* dication [In(C$_{3}$H$_{3}$O$_{4}$)(H$_{2}$O)$_{5}$]²⁺ in water, octahedral, singlet, ligand bound by 1 carboxyl O, protonated at carboxyl O; ligand, in any protonation state: malonate: B3LYP-D4/C-PCM with no outer waters largest harmonic vibrational wave number ν̃ 3797 cm^-1
* [Ni(C$_{3}$H$_{2}$O$_{4}$)$_{2}$(H$_{2}$O)$_{2}$]²⁻ dianion in the aqueous phase, octahedral, triplet, ligand bound by 4 carboxyl O; ligand, in any protonation state: malonate: B3LYP-D4/C-PCM with no outer waters largest harmonic vibrational wave number ν̃ 3830 cm^-1
* [Ti(C$_{10}$H$_{12}$N$_{2}$O$_{8}$)(H$_{2}$O)](aq), distorted pentagonal bipyramidal, singlet, ligand bound by 2 amine N and 4 carboxyl O; ligand, in any protonation state: ethylenediaminetetraacetate: B3LYP-D4/C-PCM with no outer waters largest harmonic vibrational wave number ν̃ 3826 cm^-1
* C$_{7}$H$_{5}$O$_{3}$ monoanion in an aqueous medium, singlet, protonated at phenolic O; ligand, in any protonation state: salicylate: B3LYP-D4/C-PCM with no outer waters largest harmonic vibrational wave number ν̃ 3206 cm^-1
* aqueous [Ge(C6H6O7)(OH)2(H2O)], trigonal bipyramidal, singlet, ligand bound by 1 alcohol O and 1 carboxyl O, protonated at carboxyl O ×2; ligand, in any protonation state: citrate: B3LYP-D4/C-PCM with no outer waters largest harmonic vibrational wave number ν̃ 3788 cm^-1
* aqueous species Hf(OH)$_{5}$(H$_{2}$O)⁻, octahedral, singlet: B3LYP-D4/C-PCM with no outer waters largest harmonic vibrational wave number ν̃ 3857 cm^-1
* aqueous-phase [YF(OH)(H$_{2}$O)$_{6}$]+, dodecahedral, singlet: B3LYP-D4/C-PCM with no outer waters largest harmonic vibrational wave number ν̃ 3842 cm^-1
* aqueous-phase [Cu(C$_{3}$H$_{4}$N$_{2}$)(OH)(H$_{2}$O)$_{3}$]+, square pyramidal, doublet, ligand bound by 1 ring N, protonated at ring N; ligand, in any protonation state: pyrazole: B3LYP-D4/C-PCM with no outer waters largest harmonic vibrational wave number ν̃ 3838 cm^-1